At the r²SCAN+rVV10 level, C7H9FO3 (P212121) shows a splitting of the top two valence bands of 0.00 eV. At the HSE06 level, aluminum orthoniobate (AlNbO₄) (I4₁md) shows a calculated band gap of 3.67 eV. At the r2SCAN level, LiGdSn (P6₃mc) shows an average Bader volume per Li atom of 3.7 Å3, an average Bader volume per Gd atom of 21.3 Å3 and an average Bader volume per Sn atom of 46.3 Å3. At the r²SCAN+rVV10 level, Na₂Ga₂Te₃ (C2/m) shows an average Bader volume per Na atom of 10.5 Å3, an average Bader volume per Ga atom of 19.3 Å3 and an average Bader volume per Te atom of 48.4 Å3. At the r2SCAN level, LaAuO (R3̄m) shows an electron DOS mass mde of 2.3 m_0, a conduction-band effective DOS at 300 K of 8.6e+19 per cm³, an energy distance from the lowest conduction band to the next of 1.10 eV, an effective hole mass of 1.1 m_0, a valence-band density-of-states effective mass of 5.9 m_0 and a valence band effective density of states Nv at 300 K of 3.6e+20 per cm³. At the r2SCAN level, SrPtGeSi₂ (I4mm) shows a NN Pt–Si separation of 2.42 Å, a NN Pt–Ge separation of 2.55 Å and a NN Sr–Ge separation of 3.25 Å. At the r2SCAN level, ScMn₆GaSn₅ (P6̄m2) shows a Sc 3d orbital occupancy per atom of 1.9, a normalized first moment of the occupied Sc 3d projected density of states about EF of -1.80 eV, a Mn 3d orbital occupancy per atom of 5.7, a normalized first moment of the occupied Mn 3d projected density of states about EF of -2.74 eV, a Ga 4s orbital occupancy per atom of 1.3 and a normalized first moment of the occupied Ga 4s projected density of states about EF of -6.76 eV. According to r²SCAN+U, Cr₂PaNpO₈ (C2) has a Cr-site μ_spin magnitude (incl. SOC) of 2.38 μB, a Np-site μ_spin magnitude (incl. SOC) of 1.67 μB and a total spin magnetic moment with spin-orbit coupling of 1.88 μB per formula unit.